DFT results

Formula	Symmetry	Case	Method	Remark	Density of electronic states g(E) within roughly 0.4 eV on either side of the Fermi level [states/eV per atom]
Hf3ZnN	Cmcm	neutral Zn interstitial, 30-atom cell	r²SCAN+rVV10	-	0.494
tetragonal HfNbO4	P-4m2	bismuth on the niobium site, 1 out of 4	PBEsol	doubtful	0.292